DFT results

Q: What does PBEsol give for the (110) surface of chalcopyrite AgAlS2 (I-42d) (9.9 Å film)?
A: The mean nearest-neighbour distance is 2.285 Å, the film thickness (nucleus to nucleus) is 9.014 Å and the closest atom–atom distance is 2.160 Å.